Relaxed structures from a DFT study of Cp adsorbed on Si-terminated TaSi2(10-12) precovered with 15.7 Si per nm²

They can include metastable forms and reference structures, such as a clean host or a free molecule. Learned potentials proposed many of the starting structures, and made any amorphous part.

A slab (C5H5Si84Ta27), relaxed in rev-vdW-DF2 with the first 45 atoms held:
121
Lattice="14.3049 0 0 -4.6427 10.6756 0 0 0 27.5" pbc="T T F"
Si 10.787 1.638 6
Si 6.519 2.264 6.038
Si -0.298 5.197 6
Si 9.74 5.822 6.038
Si 2.923 8.755 6
Si -1.344 9.381 6.038
Si 13.721 0.529 6.488
Si 2.636 4.087 6.488
Si 5.857 7.646 6.488
Ta 8.317 0.564 6.88
Si 4.068 1.101 6.86
Ta 11.538 4.123 6.88
Si 7.289 4.66 6.86
Ta 0.454 7.681 6.88
Si 10.509 8.218 6.86
Ta 0.257 3.004 7.31
Ta 3.478 6.563 7.31
Ta 6.698 10.121 7.31
Ta 1.67 0.107 7.74
Ta 4.891 3.665 7.74
Ta 8.112 7.224 7.74
Si 9.069 3.049 7.759
Si -2.015 6.607 7.759
Si 1.205 10.166 7.759
Si 12.182 1.921 8.132
Si 1.098 5.48 8.132
Si 4.319 9.038 8.132
Si 6.761 2.045 8.581
Si 2.493 2.671 8.62
Si 9.981 5.604 8.581
Si 5.714 6.229 8.62
Si -1.103 9.162 8.581
Si 8.935 9.788 8.62
Si 9.695 0.936 9.069
Si -1.389 4.494 9.069
Si 1.831 8.053 9.069
Si 0.042 1.508 9.442
Si 3.263 5.067 9.442
Si 6.483 8.625 9.442
Ta 4.291 0.971 9.461
Ta 7.512 4.53 9.461
Ta 10.733 8.088 9.461
Ta 10.536 3.411 9.891
Ta -0.548 6.97 9.891
Ta 2.672 10.528 9.891
Ta 11.95 0.515 10.327
Si 5.029 3.463 10.325
Ta 0.863 4.062 10.34
Si 8.256 7.046 10.334
Ta 4.087 7.617 10.335
Si -2.827 10.591 10.306
Si 8.184 2.288 10.683
Si 11.405 5.876 10.661
Si 0.298 9.434 10.659
Si 2.759 2.458 11.169
Si 12.769 3.052 11.233
Si 5.908 5.988 11.249
Si 1.706 6.642 11.19
Si 9.149 9.537 11.234
Si 4.927 10.174 11.233
Si 5.7 1.331 11.608
Si 8.879 4.935 11.618
Si -2.173 8.468 11.639
Ta 0.299 1.364 12.012
Ta 6.759 8.501 12.039
Si 2.466 9.019 12.033
Si 10.405 1.914 12.07
Si -0.709 5.512 12.095
Ta 3.435 4.95 12.155
Ta 3.235 0.243 12.425
Ta 6.496 3.737 12.478
Ta 9.774 7.285 12.47
Ta 11.114 4.485 12.803
Ta 0.086 8.052 12.813
Si 12.152 0.285 12.937
Ta 7.921 0.938 12.917
Si 0.93 3.806 12.965
Si 4.476 7.592 12.972
Si -3.684 9.727 13.186
Si 4.235 2.595 13.291
Si 7.417 6.244 13.29
Si 8.886 3.281 13.434
Si -2.18 6.88 13.524
Si 0.882 10.476 13.632
Si 1.623 6.291 13.806
Si 10.116 0.246 14.213
Si 1.763 1.56 14.247
Si -1.197 3.732 14.21
Si 3.545 9.393 14.353
Si 4.209 5.852 14.631
Si 13.714 1.015 14.688
Si 2.689 3.734 14.714
Si 7.292 8.352 14.702
Si 6.306 2.241 14.898
Si 10.078 5.965 14.935
Si 6.313 4.705 14.995
Si 10.541 3.631 15.215
Si -0.976 8.226 15.235
Si 9.433 9.279 15.192
Si 1.448 8.633 15.31
Si 8.663 1.934 15.478
Si -1.706 10.472 15.538
Si 7.859 6.261 15.86
Si 5.242 0.306 16.017
Si 1.312 5.241 15.994
Si 5.37 9.15 15.982
Si 12.379 2.404 16.308
Si -2.389 6.659 16.287
Si 2.877 6.951 16.409
Si -0.947 4.687 16.456
Si 10.391 0.748 16.629
C -3.961 9.118 16.908
C -2.898 10.246 17.094
H 1.275 0.552 17.274
C -3.293 7.839 17.56
H 9.501 9.362 17.591
H 10.251 7.217 18.062
C -2.071 9.749 18.235
C -2.294 8.447 18.493
H -1.34 10.374 18.751
H -1.769 7.86 19.249

A slab (C5H5Si84Ta27), relaxed in rev-vdW-DF2 with the first 45 atoms held:
121
Lattice="14.3049 0 0 -4.6427 10.6756 0 0 0 27.5" pbc="T T F"
Si 10.787 1.638 6
Si 6.519 2.264 6.038
Si -0.298 5.197 6
Si 9.74 5.822 6.038
Si 2.923 8.755 6
Si -1.344 9.381 6.038
Si 13.721 0.529 6.488
Si 2.636 4.087 6.488
Si 5.857 7.646 6.488
Ta 8.317 0.564 6.88
Si 4.068 1.101 6.86
Ta 11.538 4.123 6.88
Si 7.289 4.66 6.86
Ta 0.454 7.681 6.88
Si 10.509 8.218 6.86
Ta 0.257 3.004 7.31
Ta 3.478 6.563 7.31
Ta 6.698 10.121 7.31
Ta 1.67 0.107 7.74
Ta 4.891 3.665 7.74
Ta 8.112 7.224 7.74
Si 9.069 3.049 7.759
Si -2.015 6.607 7.759
Si 1.205 10.166 7.759
Si 12.182 1.921 8.132
Si 1.098 5.48 8.132
Si 4.319 9.038 8.132
Si 6.761 2.045 8.581
Si 2.493 2.671 8.62
Si 9.981 5.604 8.581
Si 5.714 6.229 8.62
Si -1.103 9.162 8.581
Si 8.935 9.788 8.62
Si 9.695 0.936 9.069
Si -1.389 4.494 9.069
Si 1.831 8.053 9.069
Si 0.042 1.508 9.442
Si 3.263 5.067 9.442
Si 6.483 8.625 9.442
Ta 4.291 0.971 9.461
Ta 7.512 4.53 9.461
Ta 10.733 8.088 9.461
Ta 10.536 3.411 9.891
Ta -0.548 6.97 9.891
Ta 2.672 10.528 9.891
Ta 11.947 0.52 10.332
Si 5.042 3.451 10.33
Ta 0.861 4.058 10.301
Si 8.28 7.052 10.342
Ta 4.088 7.616 10.324
Si -2.828 10.57 10.316
Si 8.161 2.287 10.705
Si 11.4 5.888 10.676
Si 0.292 9.433 10.684
Si 2.763 2.462 11.176
Si 12.777 3.06 11.171
Si 5.926 5.98 11.187
Si 1.706 6.635 11.181
Si 9.173 9.529 11.214
Si 4.92 10.176 11.231
Si 8.87 4.955 11.643
Si 5.65 1.319 11.675
Si -2.17 8.429 11.686
Ta 3.486 5.001 12.034
Ta 6.761 8.502 12.002
Si 2.469 8.987 12.014
Ta 0.301 1.405 12.077
Si 10.382 1.915 12.061
Si -0.685 5.438 12.126
Ta 3.261 0.23 12.446
Ta 6.488 3.736 12.493
Ta 9.735 7.307 12.609
Ta 11.112 4.469 12.78
Ta 0.114 7.951 12.806
Si 12.128 0.244 12.934
Si 1.135 3.806 12.914
Ta 7.897 0.922 12.96
Si 4.513 7.583 12.966
Si 7.336 6.229 13.232
Si -3.639 9.728 13.174
Si 4.075 2.797 13.343
Si 8.899 3.296 13.453
Si -2.12 6.827 13.648
Si 0.965 10.378 13.612
Si -1.163 3.298 13.846
Si 1.691 6.005 13.813
Si 10.113 0.253 14.218
Si 1.788 1.475 14.259
Si 3.575 9.346 14.41
Si 4.284 5.692 14.469
Si 7.543 8.439 14.541
Si 13.799 0.658 14.692
Si 6.429 2.296 14.867
Si 6.45 4.749 15.033
Si 10.433 5.935 15.134
Si 1.537 8.158 15.096
Si -0.954 10.419 15.079
Si 10.708 3.541 15.171
Si 9.844 8.855 15.239
Si 8.778 1.995 15.544
Si 2.976 3.024 15.531
Si -0.81 8.065 15.45
Si 8.109 6.34 15.641
Si 5.552 9.105 15.907
Si 1.534 4.787 16.013
Si 12.494 2.136 16.149
Si -0.755 4.305 16.106
Si 4.641 1.562 16.282
Si 2.956 6.625 16.288
Si 10.489 0.689 16.632
Si -2.017 6.317 16.639
H 7.099 0.244 17.794
C 6.055 0.1 18.072
C 5.046 1.189 18.137
H 1.271 8.614 18.405
C 0.799 9.597 18.397
C 3.809 0.52 18.609
H 5.34 2.14 18.607
C -0.586 9.855 18.722
H 2.865 1.032 18.787
H -1.315 9.092 18.997

A slab (C5H5Si84Ta27), relaxed in rev-vdW-DF2 with the first 45 atoms held:
121
Lattice="14.3049 0 0 -4.6427 10.6756 0 0 0 27.5" pbc="T T F"
Si 10.787 1.638 6
Si 6.519 2.264 6.038
Si -0.298 5.197 6
Si 9.74 5.822 6.038
Si 2.923 8.755 6
Si -1.344 9.381 6.038
Si 13.721 0.529 6.488
Si 2.636 4.087 6.488
Si 5.857 7.646 6.488
Ta 8.317 0.564 6.88
Si 4.068 1.101 6.86
Ta 11.538 4.123 6.88
Si 7.289 4.66 6.86
Ta 0.454 7.681 6.88
Si 10.509 8.218 6.86
Ta 0.257 3.004 7.31
Ta 3.478 6.563 7.31
Ta 6.698 10.121 7.31
Ta 1.67 0.107 7.74
Ta 4.891 3.665 7.74
Ta 8.112 7.224 7.74
Si 9.069 3.049 7.759
Si -2.015 6.607 7.759
Si 1.205 10.166 7.759
Si 12.182 1.921 8.132
Si 1.098 5.48 8.132
Si 4.319 9.038 8.132
Si 6.761 2.045 8.581
Si 2.493 2.671 8.62
Si 9.981 5.604 8.581
Si 5.714 6.229 8.62
Si -1.103 9.162 8.581
Si 8.935 9.788 8.62
Si 9.695 0.936 9.069
Si -1.389 4.494 9.069
Si 1.831 8.053 9.069
Si 0.042 1.508 9.442
Si 3.263 5.067 9.442
Si 6.483 8.625 9.442
Ta 4.291 0.971 9.461
Ta 7.512 4.53 9.461
Ta 10.733 8.088 9.461
Ta 10.536 3.411 9.891
Ta -0.548 6.97 9.891
Ta 2.672 10.528 9.891
Ta 11.956 0.506 10.297
Si 5.038 3.466 10.325
Si 8.257 7.027 10.336
Ta 4.074 7.625 10.342
Si -2.84 10.568 10.283
Ta 0.85 4.07 10.359
Si 8.2 2.29 10.69
Si 11.408 5.862 10.695
Si 0.289 9.434 10.669
Si 4.943 10.167 11.135
Si 2.755 2.517 11.158
Si 5.917 5.99 11.237
Si 1.679 6.629 11.214
Si 9.204 9.55 11.172
Si 12.764 3.043 11.26
Si 5.703 1.34 11.601
Si 8.918 4.906 11.598
Si -2.131 8.432 11.592
Ta 0.342 1.332 12.007
Si 2.424 9.02 12.031
Si 10.44 1.915 12.12
Ta 6.756 8.519 12.127
Ta 3.459 4.983 12.152
Si -0.762 5.547 12.17
Ta 3.261 0.292 12.343
Ta 6.519 3.757 12.483
Ta 9.755 7.309 12.466
Si 12.276 0.35 12.872
Ta 7.915 0.928 12.91
Ta 11.097 4.483 12.893
Ta 0.053 8.085 12.868
Si 0.753 3.783 13.015
Si 4.371 7.564 12.951
Si -3.518 9.656 13.21
Si 4.23 2.641 13.272
Si 7.448 6.16 13.278
Si 8.889 3.264 13.464
Si -2.233 6.86 13.689
Si 5.477 10.368 13.715
Si 0.847 10.507 13.687
Si 1.625 6.316 13.867
Si 1.81 1.632 14.215
Si 8.521 8.818 14.204
Si -1.341 3.525 14.416
Si 3.381 9.399 14.37
Si 14.015 0.391 14.595
Si 2.623 3.854 14.624
Si 4.352 5.803 14.629
Si 6.294 2.156 14.873
Si 9.966 6.179 14.93
Si 6.525 7.819 14.936
Si -1.473 10.467 14.928
Si 6.42 4.583 15.053
Si -1.08 8.221 15.338
Si 8.694 1.861 15.409
Si 10.432 3.737 15.379
Si 1.291 8.69 15.353
Si 10.526 0.44 15.928
Si 12.576 1.669 15.911
Si 1.357 5.248 16.117
Si 7.837 6.158 16.139
Si 5.181 0.351 16.163
Si 2.908 7.019 16.221
Si 4.87 8.926 16.223
Si -1.009 4.927 16.306
Si -2.489 6.81 16.48
C 10.906 3.859 17.394
C 12.451 3.851 17.647
C 12.739 2.336 17.741
H 10.41 4.801 17.681
H -0.612 2.072 18.218
C 10.457 2.673 18.172
C 11.495 1.832 18.409
H 9.424 2.507 18.479
H -1.703 4.296 18.651
H 11.432 0.886 18.948

A slab (Si84Ta27), relaxed in rev-vdW-DF2 with the first 45 atoms held:
111
Lattice="14.3049 0 0 -4.6427 10.6756 0 0 0 27.5" pbc="T T F"
Si 10.787 1.638 6
Si 6.519 2.264 6.038
Si -0.298 5.197 6
Si 9.74 5.822 6.038
Si 2.923 8.755 6
Si -1.344 9.381 6.038
Si 13.721 0.529 6.488
Si 2.636 4.087 6.488
Si 5.857 7.646 6.488
Ta 8.317 0.564 6.88
Si 4.068 1.101 6.86
Ta 11.538 4.123 6.88
Si 7.289 4.66 6.86
Ta 0.454 7.681 6.88
Si 10.509 8.218 6.86
Ta 0.257 3.004 7.31
Ta 3.478 6.563 7.31
Ta 6.698 10.121 7.31
Ta 1.67 0.107 7.74
Ta 4.891 3.665 7.74
Ta 8.112 7.224 7.74
Si 9.069 3.049 7.759
Si -2.015 6.607 7.759
Si 1.205 10.166 7.759
Si 12.182 1.921 8.132
Si 1.098 5.48 8.132
Si 4.319 9.038 8.132
Si 6.761 2.045 8.581
Si 2.493 2.671 8.62
Si 9.981 5.604 8.581
Si 5.714 6.229 8.62
Si -1.103 9.162 8.581
Si 8.935 9.788 8.62
Si 9.695 0.936 9.069
Si -1.389 4.494 9.069
Si 1.831 8.053 9.069
Si 0.042 1.508 9.442
Si 3.263 5.067 9.442
Si 6.483 8.625 9.442
Ta 4.291 0.971 9.461
Ta 7.512 4.53 9.461
Ta 10.733 8.088 9.461
Ta 10.536 3.411 9.891
Ta -0.548 6.97 9.891
Ta 2.672 10.528 9.891
Ta 11.954 0.523 10.327
Si 5.031 3.45 10.321
Ta 0.866 4.059 10.31
Si 8.272 7.045 10.347
Ta 4.077 7.622 10.331
Si -2.845 10.571 10.301
Si 8.185 2.292 10.687
Si 11.402 5.881 10.671
Si 0.288 9.426 10.682
Si 2.758 2.469 11.167
Si 12.775 3.063 11.186
Si 5.893 5.971 11.199
Si 1.706 6.639 11.199
Si 9.159 9.526 11.212
Si 4.922 10.178 11.217
Si 5.711 1.309 11.602
Si 8.886 4.954 11.641
Si -2.188 8.433 11.668
Ta 6.744 8.493 12.002
Si 2.463 9.012 12.048
Ta 0.292 1.386 12.057
Si 10.388 1.914 12.07
Si -0.702 5.498 12.137
Ta 3.457 4.949 12.152
Ta 3.247 0.244 12.393
Ta 6.521 3.728 12.449
Ta 9.718 7.317 12.625
Ta 11.125 4.482 12.797
Si 12.142 0.239 12.923
Ta 7.936 0.938 12.914
Si 1.017 3.846 12.901
Ta 0.082 8.044 12.864
Si 4.476 7.573 12.956
Si 7.326 6.217 13.215
Si -3.656 9.748 13.165
Si 4.284 2.576 13.283
Si 8.896 3.309 13.472
Si -2.167 6.824 13.624
Si 0.896 10.468 13.694
Si -1.161 3.342 13.93
Si 1.64 6.268 13.854
Si 10.128 0.256 14.188
Si 1.811 1.52 14.32
Si 3.594 9.37 14.369
Si 7.525 8.417 14.539
Si 4.297 5.835 14.624
Si 13.799 0.714 14.681
Si 2.749 3.712 14.66
Si 6.327 2.177 14.859
Si 6.429 4.689 14.999
Si -1.387 10.316 14.999
Si 10.706 3.526 15.183
Si 10.41 5.927 15.158
Si 9.825 8.899 15.26
Si -0.946 7.998 15.407
Si 1.451 8.622 15.362
Si 8.73 1.958 15.5
Si 8.081 6.289 15.596
Si 5.546 9.11 15.898
Si 1.467 5.137 16.032
Si 5.292 0.275 16.159
Si 12.523 2.172 16.206
Si -0.759 4.388 16.157
Si 2.957 6.937 16.394
Si 10.486 0.698 16.588
Si -2.089 6.331 16.714
